Computed values

Al(CH₃)F₂ adsorbed on the Mo (111) facet; rev-vdW-DF2; shortest Al-Mo distance (adsorbate Al, surface Mo) 2.69 angstrom; shortest C-Mo distance (adsorbate C, surface Mo) 2.29 angstrom; shortest F-Mo distance (adsorbate F, surface Mo) 2.22 angstrom; d_Al–C of the adsorbed species 2.14 angstrom; d_C–H of the adsorbed species 1.11 angstrom; d_Al–F of the adsorbed species 1.79 angstrom